Computed values

Ti<sub>5</sub>Si<sub>3</sub> (pentatitanium trisilicide) [P6<sub>3</sub>/mcm, No. 193], Fe diffusion by exchange with a vacancy, on Ti's site, paired with a vacancy of Ti by DFT-r2SCAN -> magnetic moment of Fe (at the transition state) 2.24 μB, relaxation volume (at the transition state) -4.6 Å³, shortest Fe-Ti distance (at the transition state) 2.52 Å, shortest Fe-Si distance (at the transition state) 2.54 Å
WSi<sub>2</sub> (tungsten disilicide) [I4/mmm, No. 139], Fe hopping between interstitial positions by RPBE on r2SCAN geometries -> magnetic moment of Fe (at the transition state) 0 μB
HfC (hafnium carbide) [Fm-3m, No. 225], Fe diffusion by exchange with a vacancy, on Hf's site, paired with a vacancy of Hf by optB86b-vdW on r2SCAN geometries -> magnetic moment of Fe (at the transition state) 1.44 μB